{"compound": "a-In–Ga–Zn–O with cation ratio In:Ga:Zn = 2:1:3", "system": "Zn atom (bonded to 5 O; 3.32 Å from the defect) at two interstitial H from a split H2 (charge 0; as one H on metal and a hydroxyl; the metals nearest to either H are Zn at 1.7 Å, Zn at 1.8 Å, Zn at 2.2 Å, In at 2.6 Å and In at 2.8 Å)", "method": "HSE06 on r2SCAN geometries", "remark": "such values missed their lab check; a learned potential made the glass", "quadrupole coupling C_Q of ⁶⁷Zn [MHz]": -20.0}
{"compound": "amorphous In-Ga-Zn oxide (In:Ga:Zn = 2:1:2)", "system": "Zn atom (bonded to 4 O; 2.77 Å from the defect) at an O vacancy holding two H (charge +2; as one H on metal and a hydroxyl; the missing O was bonded to 2 In and 1 Zn; nearest metals In at 1.8 Å, Zn at 2.5 Å, Zn at 2.7 Å, In at 2.8 Å and Zn at 3.2 Å)", "method": "HSE06 on r2SCAN geometries", "remark": "such values missed their lab check; a learned potential made the glass; the structure isn't a minimum in HSE06; includes a lasting rearrangement of the glass", "quadrupole coupling C_Q of ⁶⁷Zn [MHz]": -23.5}
{"compound": "amorphous Ga-Zn oxide (Ga:Zn = 1:5)", "system": "Zn atom (bonded to 4 O; 3.49 Å from the defect) at an O vacancy holding one H (charge -1; as H on metal; the missing O was bonded to 4 Zn; nearest metals Zn at 1.6 Å, Zn at 1.8 Å, Zn at 1.8 Å, Zn at 2.5 Å and Zn at 3.4 Å)", "method": "r²SCAN", "remark": "such values missed their lab check; a learned potential made the glass; metals trap two of the electrons, and in HSE06 such forms are almost never as stable as charge +1", "quadrupole coupling C_Q of ⁶⁷Zn [MHz]": -15.3, "field-gradient asymmetry η": 0.71}
{"compound": "a-GaZnO (Ga:Zn = 2:1)", "system": "Zn atom (neighbours O at 1.95, 1.99, 2.01 and 2.02 Å; nearest metal Zn at 2.94 Å; 2.43 Å from the defect) at interstitial H (charge +1; as a hydroxyl; nearest metals Ga at 2.4 Å, Zn at 2.4 Å, Ga at 2.6 Å, Ga at 3.1 Å and Ga at 3.3 Å)", "method": "HSE06 on r2SCAN geometries", "remark": "such values missed their lab check; a learned potential made the glass", "quadrupole coupling C_Q of ⁶⁷Zn [MHz]": 34.8, "field-gradient asymmetry η": 0.29}
{"compound": "amorphous In-Zn oxide (In:Zn = 1:5)", "system": "Zn atom (bonded to 4 O; 2.55 Å from the defect) at interstitial H (charge +1; as a hydroxyl; nearest metals Zn at 2.4 Å, Zn at 2.5 Å, Zn at 2.5 Å, Zn at 2.6 Å and Zn at 2.6 Å)", "method": "LAK on r2SCAN geometries", "remark": "such values missed their lab check; a learned potential made the glass; includes a lasting rearrangement of the glass", "quadrupole coupling C_Q of ⁶⁷Zn [MHz]": 27.3}
{"compound": "a-GaZnO (Ga:Zn = 1:1)", "system": "Zn atom (bonded to 4 O; 3.24 Å from the defect) at interstitial H (charge -1; as a hydroxyl; nearest metals Zn at 2.2 Å, Zn at 2.5 Å, Ga at 2.7 Å, Ga at 2.8 Å and Ga at 3.0 Å)", "method": "r²SCAN", "remark": "such values missed their lab check; a learned potential made the glass; metals trap two of the electrons", "quadrupole coupling C_Q of ⁶⁷Zn [MHz]": 21.8, "field-gradient asymmetry η": 0.75}
{"compound": "amorphous Ga-Zn oxide (Ga:Zn = 1:2)", "system": "Zn atom (bonded to 4 O; 1.91 Å from the defect) at an O vacancy (charge 0; the missing O was bonded to 4 Zn; nearest metals Zn at 1.5 Å, Zn at 1.6 Å, Zn at 1.9 Å, Zn at 2.2 Å and Zn at 3.1 Å)", "method": "r²SCAN", "remark": "such values missed their lab check; a learned potential made the glass", "quadrupole coupling C_Q of ⁶⁷Zn [MHz]": 14.4, "field-gradient asymmetry η": 0.51}
{"compound": "a-InZnO (In:Zn = 2:1)", "system": "Zn atom (neighbours O at 1.83, 1.85 and 2.01 Å; nearest metal In at 2.82 Å; 3.11 Å from the defect) at interstitial H (charge +1; as a hydroxyl; nearest metals Zn at 2.5 Å, In at 2.6 Å, In at 2.7 Å, In at 3.1 Å and Zn at 3.1 Å)", "method": "r²SCAN", "remark": "such values missed their lab check; a learned potential made the glass; includes a lasting rearrangement of the glass", "quadrupole coupling C_Q of ⁶⁷Zn [MHz]": 49.2, "field-gradient asymmetry η": 0.79}